Computed values

Formula; Space group; Theory; Static k value
Gd₂CuMnO₆; P2₁/m; r2SCAN+U, with HSE06's ε∞; 19.3